According to PBEsol, Nb substituting for W (Nb_W) in SrWF₅ [C2/c] (1/4 substitution) has an average DOS within approximately ±0.4 eV of the Fermi level of 0.809 states/eV per atom. At the HSE06 level, Mg₈Au₃Bi₂ [Cmmm] shows an average DOS within approximately ±0.4 eV of the Fermi level of 0.220 states/eV per atom. According to HSE06, neutral antisite Sn on the In sublattice (Sn_In) (site 2 of 7) in Ag₃In₇Sn₂ [P3m1] (36-atom simulation cell) has an average DOS within approximately ±0.4 eV of the Fermi level of 0.341 states/eV per atom. At the optPBE-vdW level, NbAu₅ [P2/m] shows an average DOS within approximately ±0.4 eV of the Fermi level of 0.807 states/eV per atom. At the r2SCAN+SOC level, neutral antisite Ca on the Sn sublattice (Ca_Sn) in Ca₄SnP [P4/mmm] (24-atom simulation cell) shows an average DOS within approximately ±0.4 eV of the Fermi level of 0.542 states/eV per atom. At the PBEsol level, a neutral Ga monovacancy (V_Ga) (6-fold site) in YPtGa₄ [P2₁/m] (24-atom simulation cell) shows an average DOS within approximately ±0.4 eV of the Fermi level of 0.307 states/eV per atom. According to r2SCAN+rVV10, AuCu₇Sn₈ [P3̄m1] has an average DOS within approximately ±0.4 eV of the Fermi level of 0.305 states/eV per atom. At the PBEsol level, neutral interstitial F (Fᵢ) in RbLiHgF₆ [P312] (27-atom simulation cell) shows an average DOS within approximately ±0.4 eV of the Fermi level of 0.447 states/eV per atom. According to rev-vdW-DF2, Pb substituting for Ti (Pb_Ti) in TiAl₃N₄ [I4/mmm] (x_Pb = 20%) has an average DOS within approximately ±0.4 eV of the Fermi level of 0.294 states/eV per atom. According to r2SCAN, O substituting for N (O_N) (next to 5 Ti and 1 Zr) in HfZr₃Ti₄N₄ [Pm] (1/8 substitution) has an average DOS within approximately ±0.4 eV of the Fermi level of 0.475 states/eV per atom. At the PBEsol level, a neutral V-on-Ti antisite (4-fold site) in Ti2VC2 [C2/m] (30-atom cell) shows an average DOS within approximately ±0.4 eV of the Fermi level of 0.565 states/eV per atom. At the BEEF-vdW level, O substituting for N (O_N) (site 1 of 2) in Hf₈C₃As₂N₃ [P3̄m1] (x_O = 16.7%) shows an average DOS within approximately ±0.4 eV of the Fermi level of 0.242 states/eV per atom. At the vdW-DF-cx level, AuAgCu₂ [P4/mmm] shows an average DOS within approximately ±0.4 eV of the Fermi level of 0.269 states/eV per atom. According to mBEEF, W₃ReSe₈ [Pmm2] (remark: doubtful: the average over energy may be far from the value at the Fermi level itself, and can even change the other way) has an average DOS within approximately ±0.4 eV of the Fermi level of 0.211 states/eV per atom. At the LDA level, La substituting for Ti (La_Ti) (7-fold site) in Ti₅Se₄ [I4/m] (x_La = 20%) shows an average DOS within approximately ±0.4 eV of the Fermi level of 0.944 states/eV per atom. According to LDA, Zr3SiS8 [P-3m1] has an average DOS within approximately ±0.4 eV of the Fermi level of 0.212 states/eV per atom, a G_VRH of 26.11 GPa, a polycrystalline Young's modulus (Hill) of 66.28 GPa, an elastic stiffness coefficient c11 of 149.5 GPa, an elastic stiffness coefficient c12 of 35.20 GPa and an elastic stiffness coefficient c13 of 18.56 GPa. According to rVV10, neutral antisite Ti on the Pd sublattice (Ti_Pd) in TiPdTe₄ [P3̄m1] (24-atom simulation cell) has an average DOS within approximately ±0.4 eV of the Fermi level of 0.694 states/eV per atom. According to LDA, In₄N₂PAs [P1] has an average DOS within approximately ±0.4 eV of the Fermi level of 0.142 states/eV per atom. According to MS0, ScMo2In4 [I4/mmm] has an average DOS within approximately ±0.4 eV of the Fermi level of 0.545 states/eV per atom. At the PBEsol level, B substituting for C (B_C) in CaC₆ [P6₃/mmc] (x_B = 8.33%) shows an average DOS within approximately ±0.4 eV of the Fermi level of 0.205 states/eV per atom. According to PBEsol, neutral antisite Fe on the Rh sublattice (Fe_Rh) (site 4 of 5) in MoFeRh₁₄ [P4/mmm] (32-atom simulation cell) has an average DOS within approximately ±0.4 eV of the Fermi level of 1.217 states/eV per atom, an electron spin polarization in an energy window around E_F of 2.69 % and a maximum site-projected spin moment of 2.863 μ_B. According to LDA, Si substituting for Pd (Si_Pd) in L12 TiPd₃ (1/24 substitution) has an average DOS within approximately ±0.4 eV of the Fermi level of 1.103 states/eV per atom. At the PBEsol level, a neutral O monovacancy (V_O) (4-fold site) in lanthanum ytterbium oxide perovskite (40-atom simulation cell) (remark: doubtful) shows an average DOS within approximately ±0.4 eV of the Fermi level of 3.078 states/eV per atom. At the r2SCAN-L level, MgCu₃O₄ [Pm3̄m] shows an average DOS within approximately ±0.4 eV of the Fermi level of 0.556 states/eV per atom. According to r2SCAN+SOC, neutral interstitial N (Nᵢ) in PdIn₂ [I4/mcm] (24-atom simulation cell) has an average DOS within approximately ±0.4 eV of the Fermi level of 0.378 states/eV per atom. At the PBEsol level, Mo substituting for Co in C15 TaCo2 [Fd-3m] (1 in 16) shows an average DOS within approximately ±0.4 eV of the Fermi level of 1.357 states/eV per atom, an electron spin polarization in an energy window around E_F of -0.68 % and a maximum site-projected spin moment of 0.037 μ_B. According to r2SCAN-L, Zr₃GaN [Cmcm] has an average DOS within approximately ±0.4 eV of the Fermi level of 0.587 states/eV per atom. At the rev-vdW-DF2 level, Bi substituting for Sn (Bi_Sn) in SnTiNb₂S₈ [C2] (1/4 substitution) shows an average DOS within approximately ±0.4 eV of the Fermi level of 0.435 states/eV per atom. According to HSE06, TiNbRuAl₅ [P4/mmm] has an average DOS within approximately ±0.4 eV of the Fermi level of 0.495 states/eV per atom. At the v2-sregTM level, YSc₂S₃ [P3̄m1] shows an average DOS within approximately ±0.4 eV of the Fermi level of 0.514 states/eV per atom. According to PBEsol, neutral antisite Nb on the Zn sublattice (Nb_Zn) in Nb₄ZnC₂P [P6̄m2] (32-atom simulation cell) has an average DOS within approximately ±0.4 eV of the Fermi level of 0.388 states/eV per atom. At the HSE06 level, SrLaCoH6 [F-43m] shows an average DOS within approximately ±0.4 eV of the Fermi level of 0.005 states/eV per atom and a maximum site-projected spin moment of 1.657 μ_B.